Computed values

compound; symmetry; case; method; remark; specific surface energy [J m-2]
(101)-oriented In2AsP surface; I-42d; -; r²SCAN; -; 0.8
(001)-oriented Ta6W7InSb2 surface; P4/mmm; -; r²SCAN; -; 0.2
(10-10)-oriented Zr3WRe5 surface; R-3; -; r²SCAN; -; 3.0
(112)-oriented Li12InAl3Sb8 surface; P-4; -; r2SCAN+rVV10; may be polar; 0.6
(001)-oriented MgCd2BeS4 surface; Pc; -; r2SCAN+rVV10; -; 0.6
(SF6)(F2); C2/c; (110)-oriented surface; r2SCAN+rVV10; -; 0.1
(331)-oriented PdGaSn surface; F-43m; -; GGA-PBEsol; -; 0.9
(10-10)-oriented wurtzite magnesium telluride surface; P6_3mc; -; r²SCAN; -; 0.3
(30-2)-oriented Ba5Sn2O9 surface; C2; -; r²SCAN; may be polar; 0.8
(11-20)-oriented WTeS surface; P6_3mc; -; r²SCAN; -; 0.8
(20-1)-oriented Ni8In3GaN2 surface; P2_1/m; spin-restricted; r²SCAN; -; 1.2
Nb4BS4; I4/mcm; (310) surface; r²SCAN; -; 0.0